Calculated properties

CuPdO2 (space group Pmna) was studied in r2SCAN, where its elastic constant (C44) equals 92.2 GPa, its elastic constant (C55) equals 30.1 GPa and its elastic constant (C66) equals 28.5 GPa. Within r2SCAN, MnCuAu2 (space group Pmmn, No. 59) is found to have an elastic constant (C11) of 210 GPa, an elastic constant (C12) of 106 GPa, an elastic constant (C13) of 93.3 GPa, an elastic constant (C22) of 156 GPa, an elastic constant (C23) of 131 GPa and an elastic constant (C33) of 192 GPa. Hf2Ni2InBi (space group I-42d) was studied in r2SCAN, where its elastic constant (C11) equals 241 GPa, its elastic constant (C12) equals 71.3 GPa, its elastic constant (C13) equals 70.1 GPa, its elastic constant (C33) equals 235 GPa, its elastic constant (C44) equals 69.1 GPa and its elastic constant (C66) equals 69.2 GPa. Fe3Pd5 (space group P4/mmm, No. 123) was studied in r2SCAN, where its elastic constant (C11) equals 289 GPa, its elastic constant (C12) equals 98.3 GPa, its elastic constant (C13) equals 145 GPa, its elastic constant (C33) equals 248 GPa, its elastic constant (C44) equals 85.9 GPa and its elastic constant (C66) equals 34.3 GPa. LaPd6Al12 (space group R-3m, No. 166) was studied in r2SCAN, where its elastic constant (C11) equals 184 GPa, its elastic constant (C12) equals 93.9 GPa, its elastic constant (C13) equals 68.4 GPa, its elastic constant (C33) equals 205 GPa, its elastic constant (C44) equals 53.0 GPa and its elastic constant (C14) equals -17.5 GPa. ordered Sr0.5Ca0.5RuO4 (space group P-3m1, No. 164) was studied in r2SCAN, where its elastic constant (C11) equals 77.8 GPa, its elastic constant (C12) equals 54.1 GPa, its elastic constant (C13) equals 39.2 GPa, its elastic constant (C33) equals 78.3 GPa, its elastic constant (C44) equals 10.9 GPa and its elastic constant (C14) equals 6.0 GPa. Within r2SCAN, WO2(TeO3) (space group Cc, No. 9) is found to have an elastic constant (C11) of 60.2 GPa, an elastic constant (C12) of 22.9 GPa, an elastic constant (C13) of 50.6 GPa, an elastic constant (C22) of 113 GPa, an elastic constant (C23) of 10.9 GPa and an elastic constant (C33) of 153 GPa. Within r2SCAN, BaMg3Au (space group P21/m) is found to have an elastic constant (C44) of 11.9 GPa, an elastic constant (C55) of 19.2 GPa, an elastic constant (C66) of 8.6 GPa, an elastic constant (C15) of 0.0 GPa, an elastic constant (C25) of -6.0 GPa and an elastic constant (C35) of 1.7 GPa. TlZrPS5 (space group P-1) was studied in r²SCAN+rVV10, where its elastic constant (C44) equals 8.8 GPa, its elastic constant (C55) equals 8.4 GPa, its elastic constant (C66) equals 8.0 GPa, its elastic constant (C14) equals 4.3 GPa, its elastic constant (C15) equals 1.0 GPa and its elastic constant (C16) equals 2.6 GPa. K2P2O5F2 (space group C2/c, No. 15) was studied in r2SCAN, where its elastic constant (C46) equals -3.8 GPa. La2CuAsS5 (space group Cmc21, No. 36) was studied in r2SCAN, where its elastic constant (C11) equals 130 GPa, its elastic constant (C12) equals 57.1 GPa, its elastic constant (C13) equals 53.3 GPa, its elastic constant (C22) equals 86.4 GPa, its elastic constant (C23) equals 36.2 GPa and its elastic constant (C33) equals 103 GPa. Within r²SCAN+rVV10, C4H21NO6 (space group P21/m, No. 11) is found to have an elastic constant (C46) of 0.0 GPa. Within r2SCAN, La2Cu3GaAl4 (space group P-4m2, No. 115) is found to have an elastic constant (C11) of 166 GPa, an elastic constant (C12) of 32.1 GPa, an elastic constant (C13) of 67.1 GPa, an elastic constant (C33) of 129 GPa, an elastic constant (C44) of 55.4 GPa and an elastic constant (C66) of 43.9 GPa. CsCuAs (space group C2/m) was studied in r²SCAN+rVV10, where its elastic constant (C11) equals 37.7 GPa, its elastic constant (C12) equals 6.9 GPa, its elastic constant (C13) equals 17.6 GPa, its elastic constant (C22) equals 100 GPa, its elastic constant (C23) equals 7.0 GPa and its elastic constant (C33) equals 36.5 GPa. Within r²SCAN+rVV10, C40H24CuN6O6 (space group P-1, No. 2) is found to have an elastic constant (C11) of 60.0 GPa, an elastic constant (C12) of 14.0 GPa, an elastic constant (C13) of 25.2 GPa, an elastic constant (C22) of 18.7 GPa, an elastic constant (C23) of 9.3 GPa and an elastic constant (C33) of 24.5 GPa. Within r2SCAN, Sc3CuSn3 (space group C2/m) is found to have an elastic constant (C46) of -2.4 GPa. Within r2SCAN, La6Cu2Sn7 (space group C2/m) is found to have an elastic constant (C11) of 88.1 GPa, an elastic constant (C12) of 41.4 GPa, an elastic constant (C13) of 46.0 GPa, an elastic constant (C22) of 90.2 GPa, an elastic constant (C23) of 53.9 GPa and an elastic constant (C33) of 101 GPa. Within r²SCAN+rVV10, LaMg3As3 (space group P63/mmc, No. 194) is found to have an elastic constant (C11) of 115 GPa, an elastic constant (C12) of 42.9 GPa, an elastic constant (C13) of 29.3 GPa, an elastic constant (C33) of 101 GPa and an elastic constant (C44) of 31.1 GPa. Within r2SCAN, UReB4 (space group Cmmm, No. 65) is found to have an elastic constant (C11) of 592 GPa, an elastic constant (C12) of 80.6 GPa, an elastic constant (C13) of 128 GPa, an elastic constant (C22) of 553 GPa, an elastic constant (C23) of 141 GPa and an elastic constant (C33) of 449 GPa. Within r²SCAN+rVV10, Ba2InTaS6 (space group P21/c, No. 14) is found to have an elastic constant (C46) of -3.0 GPa. Cr(SO4)2 (space group P1, No. 1) was studied in r²SCAN+U, where its elastic constant (C24) equals -5.1 GPa, its elastic constant (C25) equals -0.1 GPa, its elastic constant (C26) equals -3.5 GPa, its elastic constant (C34) equals 3.7 GPa, its elastic constant (C35) equals 4.2 GPa and its elastic constant (C36) equals 1.3 GPa. Within r2SCAN, Hf2ZrNi4Sb4 (space group I-42m, No. 121) is found to have an elastic constant (C11) of 224 GPa, an elastic constant (C12) of 71.4 GPa, an elastic constant (C13) of 69.2 GPa, an elastic constant (C33) of 216 GPa, an elastic constant (C44) of 66.1 GPa and an elastic constant (C66) of 70.9 GPa. CaZn4 (space group I4/mmm, No. 139) was studied in r2SCAN, where its elastic constant (C11) equals 70.2 GPa, its elastic constant (C12) equals 54.6 GPa, its elastic constant (C13) equals 58.7 GPa, its elastic constant (C33) equals 82.1 GPa, its elastic constant (C44) equals 29.3 GPa and its elastic constant (C66) equals 27.3 GPa. Within r2SCAN, Ag2Nb4O11 (space group Cc, No. 9) is found to have an elastic constant (C46) of 6.6 GPa.